According to r²SCAN+rVV10 with HSE06 band edges, KErS2(0001)/Mg2Sn(111) (remark: 4f levels left out) has a valence offset (film less substrate) of -1.84 eV and a conduction offset (film less substrate) of 1.32 eV.
At the r²SCAN+rVV10 level, Sc(0001)/Ta2C(01−11) (anti-CdI2 structure) shows a work of separation of 3.62 J/m², a work of adhesion (at most twice the metal's surface energy) of 3.00 J/m², a contact angle of 0 degrees and a spacing of 2.32 Å.
At the r²SCAN+rVV10 with HSE06 band edges level, Cs2ZrCl6(111)/SnS2(0001) shows a valence offset (film less substrate) of -0.489 eV and a conduction offset (film less substrate) of 2.15 eV.
According to r²SCAN+rVV10, the ScPt3(100)/body-centered cubic W(110) interface, lattice match 3 has a work of separation of 5.14 J/m², a shortest distance across of 2.51 Å and a contact potential of 0.254 eV.
According to r²SCAN+rVV10, the tetragonal GeO2(101)/PbI2(0001) [4H polytype] interface has a work of separation of 0.186 J/m², a shortest distance across of 3.37 Å and an interface dipole of 0.0484 eV.
According to r²SCAN+rVV10, the Rh(100)/Ba3MgNb2O9(10-12) interface, lattice match 2 (remark: this method failed a lab check: work of separation) has a work of separation of 1.52 J/m².
At the r²SCAN+rVV10 with HSE06 band edges level, MgAl2Se4 on MoSe2 shows an electron barrier from the lower sheet into the upper of 0.518 eV.
According to r²SCAN+rVV10, the As2Te3(001)/CsCl(110) interface has a work of separation of 0.218 J/m², a shortest distance across of 3.30 Å and an interface dipole of 0.461 eV.
At the r²SCAN+rVV10 level, I4/mmm Gd2BiO2(001) on Fm-3m TiC(100), fit 2 shows a work of separation of 2.24 J/m², a shortest distance across of 2.58 Å and a contact potential of -0.724 eV.
At the r²SCAN+rVV10 level, the NaYS2(10-14)/Si(110) interface, lattice match 4 shows a work of separation of 0.762 J/m², a shortest distance across of 2.26 Å and an interface dipole of -1.76 eV.
According to r²SCAN+rVV10 with HSE06 band edges, Fm-3m Ag(110) on Pnma PrScO3(100), fit 2 (remark: this method failed a lab check: a barrier's change between two metals on one substrate; 4f levels left out) has an electron barrier of 2.74 eV and a hole barrier of 3.32 eV.
At the r²SCAN+rVV10 level, Fd-3m Si(100) on Fd-3m C(100), fit 4 shows a shortest distance across of 1.89 Å.